Within r²SCAN, a Ru₃Rh(0001) slab (#194) is found to have a r2SCAN-calculated adsorption energy E_ads for H₂O of -0.55 eV, a r2SCAN-calculated adsorption energy E_ads for NH₃ of -1.07 eV and an adsorption energy of H₂O relative to that of NH₃ at the r²SCAN level of 0.52 eV.
Within RPA on RPBE's orbitals, for r2SCAN+rVV10's lowest face, Ba₂HfTiO₆ (#99) is found to have a γ_RPA of 1.28 J m⁻².
Cu₄Au₃Al (#71) was studied in r²SCAN, where its volume per atom equals 14.1 A^3/atom.
a BaRhAs₂(010) slab (#63) was studied in r²SCAN (remark: on the second side of (010), with the saddle 0.59 eV below the gas), where its H₂O dissociation barrier starting from the gas-phase molecule at the r2SCAN level equals 0.00 eV.
Cr₃Ni₁₂Zn (#123) was studied in r²SCAN, where its volume per atom equals 11.0 A^3/atom.
a NbW(010) slab (#65) was studied in r²SCAN, where its surface formation energy equals 2.84 J m⁻².
Zr₃Ti₂Si₃ (#193) was studied in r²SCAN, where its crystallographic density Dx equals 5.37 g/cm^3, its ΔE vs. competing phases equals -4 meV atom⁻¹, its crystal binding energy relative to isolated atoms equals 5.95 eV/atom and its total DOS at the Fermi energy equals 0.40 per eV per atom.
Within r²SCAN, the (211) surface of antiperovskite La3AlN (Pm-3m) is found to have a surface formation energy of 1.02 J m⁻².